YSc4InN6 [Amm2], +2.4% biaxial strain in the (001) plane, other dimensions held
functional: r²SCAN
mean distance to the nearest neighbour: 2.178 Å
shortest distance from In to its first shell of neighbours: 2.250 Å
longest distance from In to its first shell of neighbours: 2.364 Å

CdSnSbBi [Pmm2], -3% biaxial strain in the (100) plane, other dimensions held
functional: rev-vdW-DF2
mean distance to the nearest neighbour: 3.023 Å
shortest distance from Sn to its first shell of neighbours: 2.990 Å
longest distance from Sn to its first shell of neighbours: 3.548 Å

SnSi6Ge7 [C2], (100)-plane biaxial strain: +1%, cell clamped out of plane
functional: GGA-PBEsol
mean distance to the nearest neighbour: 2.428 Å
shortest distance from Si to its first shell of neighbours: 2.407 Å
longest distance from Si to its first shell of neighbours: 2.438 Å

ScInN2 [R-3m], (0001)-plane biaxial strain: -3.6%, cell clamped out of plane
functional: GGA-PBEsol
mean distance to the nearest neighbour: 2.205 Å
shortest distance from In to its first shell of neighbours: 2.261 Å
longest distance from In to its first shell of neighbours: 2.261 Å

Al4P3As [P-4m2], (001)-plane biaxial strain: +2.25%, cell clamped out of plane
functional: GGA-PBE
mean distance to the nearest neighbour: 2.437 Å
shortest distance from As to its first shell of neighbours: 2.490 Å
longest distance from As to its first shell of neighbours: 2.490 Å

GeTi2VO8 [Cmm2], in the HfTi2VO8 lattice
functional: GGA-PBE
mean distance to the nearest neighbour: 1.932 Å
mean distance from the Ge site to its 6 nearest neighbours: 1.972 Å

Mn2CuAl [Pmmm], applied [010]–[100] shear of +0.75%
functional: GGA-PBEsol
mean distance to the nearest neighbour: 2.561 Å
shortest distance from Cu to its first shell of neighbours: 2.556 Å
longest distance from Cu to its first shell of neighbours: 2.679 Å

Mg2Cd2HgS5 [P3m1], in the Mg2Cd2HgSe5 lattice
functional: GGA-PBE
mean distance to the nearest neighbour: 2.634 Å
mean distance from the S site to its 4 nearest neighbours: 2.657 Å

Si6C [R3m], uniaxial ε_[11-20] = -2.25%, ε⊥ = 0
functional: GGA-PBEsol
mean distance to the nearest neighbour: 2.140 Å
shortest distance from Si to its first shell of neighbours: 1.905 Å
longest distance from Si to its first shell of neighbours: 2.332 Å

InGa2As3 [I-4m2], (001)-plane biaxial strain: +2.4%, cell clamped out of plane
functional: GGA-PBEsol
mean distance to the nearest neighbour: 2.534 Å
shortest distance from Ga to its first shell of neighbours: 2.510 Å
longest distance from Ga to its first shell of neighbours: 2.517 Å

HfWTi3C5 [R3m], -1.5% biaxial strain in the (0001) plane, other dimensions held
functional: GGA-PBE
mean distance to the nearest neighbour: 2.169 Å
shortest distance from C to its first shell of neighbours: 2.154 Å
longest distance from C to its first shell of neighbours: 2.269 Å

octalithium plumbate [R-3], applied [1-100]–[0001] shear of +4.5%
functional: GGA-PBEsol
mean distance to the nearest neighbour: 1.927 Å
shortest distance from Li to its first shell of neighbours: 1.859 Å
longest distance from Li to its first shell of neighbours: 2.138 Å

Au3Ga3S2Se4, sheet
functional: GGA-PBEsol
mean distance to the nearest neighbour: 2.389 Å
height between the outermost atoms: 5.584 Å
lattice constant a: 3.872 Å
lattice constant b: 20.32 Å
mean distance from the Au site to its 4 nearest neighbours: 2.570 Å

ThCu2Sn2 [P4/nmm], (001)-plane biaxial strain: +2%, cell clamped out of plane
functional: r²SCAN
mean distance to the nearest neighbour: 2.742 Å
longest distance from Th to its first shell of neighbours: 3.579 Å

lanthanum yttrium oxide [P-3m1], (10-10)-plane biaxial strain: +1%, cell clamped out of plane
functional: GGA-PBEsol
mean distance to the nearest neighbour: 2.339 Å
shortest distance from Y to its first shell of neighbours: 2.248 Å
longest distance from Y to its first shell of neighbours: 2.260 Å

TaNbN2 [Imm2], -3% biaxial strain in the (100) plane, other dimensions held
functional: GGA-PBEsol
mean distance to the nearest neighbour: 2.159 Å
shortest distance from N to its first shell of neighbours: 2.159 Å
longest distance from N to its first shell of neighbours: 2.176 Å